First-principles data

formula & symmetry & system & functional & remark & result \\
\hline
atomic O adsorbed on Si0.5Ge0.5(100)-(2×1), with one Cl on each dimer atom & - & adsorbate loading of 0.82 per nm² & rev-vdW-DF2//r²SCAN+rVV10 & not checked against measurements; one random arrangement of the alloy; a bond of the surface opens & adsorption energy (negative if bound) -6.59 eV; adsorption energy (against half a free O2 molecule) -3.51 eV \\
one Se atom on free-standing pristine hexagonal bilayer SiO2 & - & where it lands & RPBE-D3(0) on r²SCAN+rVV10 geometries & - & net spin moment 2 μB \\
HCHO(ads) on hex. MoSi$_{2}$(10$\bar{1}$1) (Si-term.) & - & - & RPBE//rev-vdW-DF2 & the same calculation in rev-vdW-DF2 missed its lab check on binding energies & harmonic free energy of adsorption at 10 Pa (200 °C) -0.03 eV; harmonic free energy of adsorption at 10 Pa (300 °C) 0.23 eV; harmonic free energy of adsorption at 10 Pa (400 °C) 0.49 eV \\
CoSi & #198 & V$_\text{Si}$ & PBEsol + dilute-defect thermodynamics & not checked against measurements; it's magnetic in only some functionals & effective formation energy at low temperature (stoichiometric crystal) 1.82 eV \\
amorphous TiO2 with 4.1 OH per nm² & - & tetraisopropoxohafnium adsorbed, 1.46 nm² cell & HSE06-D3(BJ)//r²SCAN+rVV10 & not checked against measurements; one patch of a glass that a learned potential made & molecular adsorption energy (negative if bound) -2.99 eV \\
clean (001) face of TiSi$_{2}$ in the C54 structure & - & Cl atom (bonded to Zr, and to Ti of the surface; Cl-Zr 2.77 Å, Cl-surface Ti 2.64 Å; one of 2 alike) of intact adsorbed ZrCl4, coverage = 0.64/nm2 & RPBE ΔSCF on r²SCAN+rVV10 geometries & not checked against measurements; the thin slab distorts; the surface is metastable, as it has a lower form; partly dissociated, with a bond stretched by over 18% & core-level Cl 2p3/2 binding-energy shift (relative to Cl bonded to Zr in gaseous ZrCl4, after adding the adsorbate-free surface's work function) -3.59 eV \\
HCHO(ads) → HCO(ads) + H(ads) on NiSi(010) (Ni/Si termination, b < a < c) & - & - & rev-vdW-DF2 & - & C-H distance in the transition state (breaking bond) 1.75 Å; magnitude of the transition state's imaginary frequency (rigid slab) 849 cm-1; net Bader charge on the adsorbate in the transition state -1.52 e; zero-point correction to the forward barrier -0.15 eV \\
amorphous Si$_{3}$N$_{4}$ surface with 4.3 NH$_{2}$ nm⁻² and 4.3 NH nm⁻² & - & 3-hexyne adsorbed, cell footprint 1.16 nm², gas pressure set to 10 Pa & transition-state theory on ωB97M-V//r²SCAN+rVV10 & not checked against measurements; one patch of a glass that a learned potential made; the slab has a lower form & log10 of the equilibrium fractional coverage by the intact molecule, ignoring reactions (250 °C) -5.6 \\